Calculated properties

Ca₃Sc₃Sn₂TaO₁₄ (P321, No. 150), pressure: 12 GPa
functional: DFT (PBEsol)
directionally averaged hole effective mass (harmonic mean): 1.641 m0

C4H12F4O2Se2Pb2 (P-1), at 4.5 GPa
functional: HSE06+BSE
binding energy of the first direct exciton: 1.073 eV
energy of the lowest optically active exciton: 4.064 eV
real part of the complex refractive index at 589 nm with excitonic effects: 2.016

C₅H₁₂Cl₂N₂Pd (P2₁2₁2₁, No. 19)
functional: r2SCAN meta-GGA
electron effective mass m*: 4.19 m0

Co₄ZnAl₃ (P4/mmm, No. 123)
functional: r2SCAN meta-GGA
near-Fermi-level density of states (DOS, window half-width ≈ 0.2 eV): 0.268 states/eV per atom
G_VRH: 132.0 GPa
Young's modulus (Voigt–Reuss–Hill average): 323.3 GPa
single-crystal elastic constant C11: 332.2 GPa
single-crystal elastic constant C12: 126.3 GPa
single-crystal elastic constant C13: 129.6 GPa

HfZrPt12In2 (I4/mmm), +3% biaxial strain in the (110) plane
functional: HSE12s
near-Fermi-level density of states (DOS, window half-width ≈ 0.4 eV): 0.362 states/eV per atom
strain energy per atom: 18.58 meV per atom
average in-plane stress (tensile positive): 6.017 GPa

HfZr3STe7 (P3m1), +0.8% biaxial strain in the (0001) plane
functional: r²SCAN+D3(BJ)
a-axis lattice constant: 3.969 Å
cell length c: 26.49 Å
crystallographic density D_x: 6.329 g/cm3
mean nearest-neighbor separation: 2.846 Å
shortest center-to-vertex distance in the Hf coordination polyhedron: 2.878 Å
maximum distance from Hf to its first-shell neighbors: 2.879 Å

C₁₆H₂₄F₄CuN₂ (C2, No. 5)
functional: r²SCAN+D3(BJ)
formation energy per atom: -0.40 eV/atom

Ti₂WCu₆ (P6/mmm, No. 191)
functional: PET-MAD-S 1.6 (machine-learned potential)
formation energy per atom: 0.03 eV/atom

CoCu₂Al₄ (C2/m, No. 12)
functional: DFT (PBEsol)
near-Fermi-level density of states (DOS, window half-width ≈ 0.2 eV): 0.506 states/eV per atom

Sc₄Au₃Cu (P4/mmm, No. 123)
functional: vdW-DF-cx
near-Fermi-level density of states (DOS, window half-width ≈ 0.2 eV): 0.748 states/eV per atom

InAl3As2P2 (P3m1), -1% uniaxial strain along [11-20]
functional: HSE06 hybrid DFT
average transverse strain: 0.247 %

Ag₈In₃Bi (R3m, No. 160)
functional: r2SCAN meta-GGA
formation energy per atom: 0.04 eV/atom

Cr3Mn4 (I4/mmm)
functional: PET-OMat-S (machine-learned potential)
formation energy per atom: 0.03 eV/atom

Zr₄AgC₂Bi (P6̄m2, No. 187)
functional: MACE-MPA-0 (machine-learned potential)
G_VRH: 48.25 GPa
Young's modulus (Voigt–Reuss–Hill average): 127.4 GPa
single-crystal elastic constant C11: 198.3 GPa
single-crystal elastic constant C12: 89.65 GPa
single-crystal elastic constant C13: 77.43 GPa
single-crystal elastic constant C33: 177.8 GPa

CoSi₂ (I4/mcm, No. 140)
functional: DFT-LDA
calculated E_g: 0.00 eV

HgN₃ (P2₁/c, No. 14), pressure: 1 GPa
functional: B1WC
calculated minimum direct energy gap: 3.499 eV